Calculated properties

HSEsol predicts that an oxygen–silicon divacancy (Va_O–Va_Si) in low quartz (O₂Si) (lowest-energy configuration for each charge state) (remark: the supercell may bias an open shell's anisotropy; depends on the cell's size; not checked against measurements) has a lowest diagonal component of the elastic dipole tensor in its principal axes, for charge state -1 and a Fermi level at the valence band edge (positive if it swells the crystal) of -26.6 eV, an intermediate principal value of the force dipole tensor (elastic dipole, positive for dilation of the crystal) in the -1 charge state, EF at the valence band top of 1.3 eV and an elastic dipole tensor, max. principal value (q = -1, EF at VBM, > 0 for expansion) of 10.9 eV.

r2SCAN gives Ca on Al's site next to Mg on Al's site in α-Al2O3 (R-3c) (in its lowest form at each charge) (remark: not checked against measurements) an algebraically smallest eigenvalue of Pij, the elastic dipole tensor, in the 0 charge state (positive if the crystal expands) of 23.5 eV, a median of the three elastic dipole tensor eigenvalues for the defect with charge 0 (positive when the crystal tends to expand) of 26.8 eV and a largest principal value of the elastic dipole tensor in charge state 0 (positive for lattice expansion) of 35.9 eV.

DD-r2SCAN gives the Te–vacancy pair (Te_Si–Va_Si) in c-Si (lowest-energy configuration for each charge state) a lowest diagonal component of the elastic dipole tensor in its principal axes, for charge state -1 and a Fermi level at the valence band edge (positive if it swells the crystal) of -9.7 eV, an intermediate principal value of the force dipole tensor (elastic dipole, positive for dilation of the crystal) in the -1 charge state, EF at the valence band top of -3.8 eV and an elastic dipole tensor, max. principal value (q = -1, EF at VBM, > 0 for expansion) of 0.0 eV.

HSE06 gives the Mg-Mg pair (Mg_Hf–Mg_Hf) in ferroelectric orthorhombic HfO₂ (lowest-energy configuration for each charge state) (remark: not checked against measurements) a lowest diagonal component of the elastic dipole tensor in its principal axes, for charge state -2 and a Fermi level at the valence band edge (positive if it swells the crystal) of -2.2 eV, an intermediate principal value of the force dipole tensor (elastic dipole, positive for dilation of the crystal) in the -2 charge state, EF at the valence band top of 9.3 eV and an elastic dipole tensor, max. principal value (q = -2, EF at VBM, > 0 for expansion) of 13.3 eV.